pyrite-type ruthenium disulfide (Pa-3), temperature: 600, bands: hse06, doping: 21
functional: Boltzmann transport with scattering in proportion to the density of states (r2SCAN's bands fitted to HSE06's, with spin-orbit coupling)
Seebeck coefficient at 600 K and a hole concentration of 10²¹ cm⁻³ with a scattering rate proportional to the density of states: 234 μV K⁻¹

CdCaO2 (R-3m), temperature: 600, bands: hse06, doping: 21
functional: Boltzmann transport with scattering in proportion to the density of states (r2SCAN's bands fitted to HSE06's, with spin-orbit coupling)
Seebeck coefficient at 600 K and a hole concentration of 10²¹ cm⁻³ with a scattering rate proportional to the density of states: 94 μV K⁻¹

Cd2RbCsBr6 (R32), temperature: 600, bands: hse06, doping: 21
functional: Boltzmann transport with scattering in proportion to the density of states (r2SCAN's bands fitted to HSE06's, with spin-orbit coupling)
Seebeck coefficient at 600 K and a hole concentration of 10²¹ cm⁻³ with a scattering rate proportional to the density of states: 89 μV K⁻¹